{"compound": "A15 Ti3Ir", "space_group": "Pm-3n", "method": "PET-OMat-S (machine-learned potential)", "energy of formation [eV per atom]": -0.6}
{"compound": "HfCu4Zn4", "space_group": "I4/mmm", "system": "(100) surface, 8.4 Å film", "method": "PBEsol", "surface energy [J/m²]": 1.6}
{"compound": "SrNi2Ga2", "system": "(001)-oriented film, around 9 Å in thickness, indices relative to the ordered structure's axes, outermost Ni exchanged for Rh", "method": "HSE06", "remark": "doubtful", "density of states within about 0.2 eV of the Fermi level [states/eV per atom]": 0.463}
{"compound": "IrCo3Ag3Cu", "space_group": "P-4m2", "system": "neutral copper on the iridium site, supercell size: 32 atoms", "method": "r2SCAN", "density of states within about 0.4 eV of the Fermi level [states/eV per atom]": 0.633, "spin polarisation near the Fermi level [%]": -59.58, "net spin moment of the cell [μB]": 26.04, "largest spin moment on one atom [μB]": 2.085}
{"compound": "Ni2AgSn", "space_group": "Ama2", "system": "(100) surface plane, 6.6 Å thin film", "method": "HSE06", "remark": "doubtful: it includes the strain energy of another functional's geometry", "surface energy [J/m²]": 1.0}
{"compound": "CaCo2P2", "system": "(100) film, about 8 Å thick (on the ordered crystal's own axes)", "method": "PBEsol+DMFT", "calculated band gap [eV]": 0.0}
{"compound": "CoNiGe4", "space_group": "Fmmm", "method": "HSE12s", "density of states within about 0.4 eV of the Fermi level [states/eV per atom]": 0.253}
{"compound": "Zr2CoGa3", "space_group": "P6_3/mmc", "system": "(10-10) surface plane, 9.0 Å thin film", "method": "r2SCAN", "density of states within about 0.2 eV of the Fermi level [states/eV per atom]": 0.862}
{"compound": "ScSe5", "space_group": "Cmcm", "system": "sulfur at the selenium position (3-fold site), 1 out of 30", "method": "rVV10", "remark": "doubtful: the cells may differ in a second way, such as a distortion that only some of them made, so their differences needn't come from the stated change", "density of states within about 0.4 eV of the Fermi level [states/eV per atom]": 0.517}
{"compound": "Ta2WAl", "space_group": "P4/mmm", "system": "zinc at the aluminum position, 1 out of 8", "method": "r2SCAN+SOC", "substitution energy [eV]": 0.5}
{"compound": "NbAu2", "space_group": "P6/mmm", "system": "Li substituting for Nb, 1 in 9", "method": "PBEsol", "density of states within about 0.4 eV of the Fermi level [states/eV per atom]": 0.374}
{"compound": "Ti3MoGa2", "space_group": "P4/mmm", "system": "(110) surface, 9.0 Å film", "method": "r2SCAN", "surface energy [J/m²]": 2.0}
{"compound": "BaNb2O6", "space_group": "Pbam", "system": "(100) surface plane, 12.1 Å thin film", "method": "HSE06", "mean distance to the nearest neighbour [Å]": 1.970, "distance between the film's outermost nuclei [Å]": 11.33, "shortest distance between two atoms [Å]": 1.784}
{"compound": "ZrMnP", "space_group": "Pnma", "system": "(010) surface, 3.6 Å film", "method": "HSE12", "remark": "doubtful: the result may owe much to the strain of another method's geometry", "largest spin moment on one atom [μB]": 3.670}
{"compound": "La2Pd6Zn", "space_group": "P-3m1", "system": "(10-11) surface plane, 7.6 Å thin film", "method": "r2SCAN+SOC", "surface energy [J/m²]": 1.3}
{"compound": "Al2Se5", "space_group": "C2/m", "system": "neutral selenium vacancy (3-fold site), supercell size: 42 atoms", "method": "M06", "remark": "doubtful: the cell's symmetry or starting geometry may have kept it from a lower structure", "calculated widest gap near the Fermi level [eV]": 2.922, "calculated gap between filled and empty levels [eV]": 2.922}
{"compound": "RuCuZn2", "space_group": "R-3m", "system": "(11-20) surface plane, 13.4 Å thin film", "method": "HSE06", "density of states within about 0.2 eV of the Fermi level [states/eV per atom]": 0.307}
{"compound": "Y4C2Te", "space_group": "P2_1/m", "system": "neutral tellurium vacancy, supercell size: 28 atoms", "method": "HSE06", "density of states within about 0.4 eV of the Fermi level [states/eV per atom]": 0.428}
{"compound": "Rb2HOCl", "space_group": "P21/m", "system": "(100) surface, 12.5 Å film", "method": "r2SCAN+rVV10", "electron affinity [eV]": 0.7}
{"compound": "β-Y2Si2O7", "space_group": "C2/m", "system": "Ba substituting for Y, 1 in 6", "method": "mTASK", "calculated widest gap near the Fermi level [eV]": 7.526, "calculated gap between filled and empty levels [eV]": 0.000}
{"compound": "Ti2WMn3", "space_group": "P4/mmm", "system": "neutral tungsten on the manganese site (8-fold site), supercell size: 24 atoms", "method": "PBEsol", "density of states within about 0.4 eV of the Fermi level [states/eV per atom]": 0.692, "spin polarisation near the Fermi level [%]": -4.52, "net spin moment of the cell [μB]": 0.857, "largest spin moment on one atom [μB]": 0.268}
{"compound": "Ni2Cu13", "space_group": "P-1", "system": "neutral copper on the nickel site, Cu-rich environment, 30 atoms per supercell", "method": "LDA", "remark": "doubtful: it includes the strain energy of another functional's geometry", "defect formation energy [eV]": 0.1}
{"compound": "HfTa6Mo2", "space_group": "C2/m", "system": "(001) surface plane, 9.4 Å thin film", "method": "HSE06", "calculated band gap [eV]": 0.0}
{"compound": "La8SnSb3Te4", "space_group": "R-3m", "system": "neutral La vacancy (next to 3 Sb and 3 Te), 32-atom cell, from the pure elements", "method": "PBEsol", "defect formation energy [eV]": 3.3}
{"compound": "Ta2WMo6", "space_group": "C2/m", "system": "(001) surface plane, 9.8 Å thin film", "method": "r2SCAN", "surface energy [J/m²]": 3.4}
{"compound": "Au2Ag3In2", "space_group": "C2/m", "system": "(100) surface, 9.6 Å film", "method": "PBEsol", "work function [eV]": 4.2}
{"compound": "Ti4AuZnC2", "space_group": "P-6m2", "system": "boron at the carbon position, 1 out of 8", "method": "MACE-MPA-0 (machine-learned potential)", "substitution energy [eV]": 1.3}
{"compound": "YSc2Al", "space_group": "P4mm", "system": "(110) surface plane, 11.7 Å thin film", "method": "HSEsol", "calculated band gap [eV]": 0.0}
{"compound": "KSnH", "space_group": "P2_1/m", "method": "sX-LDA", "calculated band gap [eV]": 0.5}
{"compound": "MgLa2Pt2Al3", "space_group": "Cm", "system": "(010) surface plane, 6.5 Å thin film", "method": "PET-MAD-S 1.6 (machine-learned potential)", "surface energy [J/m²]": 1.4}
{"compound": "Rh3GeBi2", "space_group": "Cmc2_1", "method": "HISS", "density of states within about 0.4 eV of the Fermi level [states/eV per atom]": 0.394}
{"compound": "PdNiCu", "space_group": "I4mm", "method": "vdW-DF-cx", "density of states within about 0.2 eV of the Fermi level [states/eV per atom]": 1.411, "mean Fermi velocity [10⁵ m/s]": 2.430, "spin polarisation near the Fermi level [%]": -64.68, "largest spin moment on one atom [μB]": 0.501}